Computed values

RuAl(110) in contact with Mo$_{2}$C(101) by r2SCAN+rVV10 → ideal work of separation 4.23 J m-2, work of adhesion (capped at twice the metal surface energy) 4.23 J m-2, Young–Dupré contact angle 55.6 °, interfacial spacing d 1.71 Å
GaSe(0001) [P6$_{3}$/mmc] contacted by hexagonal LaGa$_{2}$(0001) by r2SCAN+rVV10 with HSE06 band edges (remark: this method failed a lab check: a barrier's change between two metals on one substrate) → n-SBH 0.792 eV, p-SBH 1.00 eV
NaNi4Cd8 [I4/mmm], (111) surface, no spin by r2SCAN meta-GGA → surface energy per unit area 0.92 J m-2
HfSi/Ge(110) contact by r2SCAN meta-GGA → interfacial energy γ 1.14 J m-2